Computed values

According to r2SCAN+rVV10, a shorted metal-ferroelectric-metal structure of Pca2_1 ZrO$_{2}$(001) with W(110) as top and bottom electrodes (6 cation planes thick, bcc W strained to fit the film, abrupt single-domain model, polarization counted from cubic fluorite) (remark: not checked against measurements; the film is so thin that its interfaces distort its middle) has a fraction of the bulk out-of-plane polarization retained at the center of the film of 105 %. According to CCSD(T)//ωB97X-D3(BJ), the gas-phase dissociative ionization e⁻ + CrOF2 → CrOF + F⁺ + 2 e⁻ (remark: not checked against measurements; some of this molecule's thresholds have a large triples correction) has a thermodynamic threshold (T = 0 K) of 22.38 eV.